* Pd3Pb deposited on β-Ga2O3(100): r²SCAN interface energy 1.38 J/m²
* Tl(0001) deposited on PbF2(111) (fluorite type): r²SCAN+rVV10 (remark: this method failed a lab check: a work of adhesion's change between two substrates) work of separation 0.40 J/m², work of adhesion (at most twice the metal's surface energy) 0.40 J/m², contact angle 98 degrees
* Ni3Si on 4H-SiC(000-1): r²SCAN interface energy 1.48 J/m²
* Nb3Ga on α-Ga2O3(11-20): r²SCAN interface energy -0.37 J/m²
* Ba0.5Sr0.5HfO3/BaSn0.75Ge0.25O3 on Ba0.5Sr0.5HfO3(001): a dielectric-dependent hybrid + SOC (remark: this method failed a lab check: barrier for electrons) electron barrier from the first layer into the second -3.541 eV
* P63/mmc MnSb(10-10) on I4mm Pb2ZrTiO6(100) [perovskite (110)]: r²SCAN+rVV10 shortest distance across 1.91 Å, interface dipole 2.27 eV
* crystalline HfNbN2 on top of a-ZrO2, interfacial oxygen 2 nm⁻²: r²SCAN with HSE06 band edges (remark: a learned potential made the glass; doubtful) hole barrier 3.917 eV
* largely disordered Hf3Ru on top of a-HfO2, interfacial oxygen 4.5 nm⁻²: r²SCAN (remark: a learned potential made the glass; this method failed its lab check) effective work function 3.446 eV
* ScPd2Ga deposited on Ge(110): r²SCAN with HSE06 band edges (remark: this method failed its lab check) electron barrier 0.45 eV, hole barrier 0.20 eV
* Sb(0001) on ZrN(001) (rock salt structure): r²SCAN+rVV10 work of separation 1.10 J/m², work of adhesion (at most twice the metal's surface energy) 0.60 J/m², contact angle 0 degrees, spacing 2.91 Å
* Bi in place of Si at the interface of CoSi2(001) on Si(001), sevenfold, 1.69×10¹⁴ per cm²: HSE06 (remark: an idealized interface; the same calculation in r2SCAN failed its lab check) shift of the electron barrier (doped less clean) -0.49 eV
* substitutional Sc impurity (Al or Ga site) at the AlN/GaN(0001) interface, 2.85×10¹⁴ atoms/cm²: r²SCAN energy relative to the main interface site (in place of Ga, in the interior of GaN) 0.09 eV, energy relative to the main interface site (in place of Ga, in the fifth atomic layer of GaN) 0.09 eV, energy relative to the main interface site (in place of Ga, in the third atomic layer of GaN) 0.08 eV, energy relative to the main interface site (in place of Ga, in the first atomic layer of GaN) 0.10 eV, energy relative to the main interface site (in place of Al, in the second atomic layer of AlN) 0.00 eV, energy relative to the main interface site (in place of Al, in the interior of AlN) -0.05 eV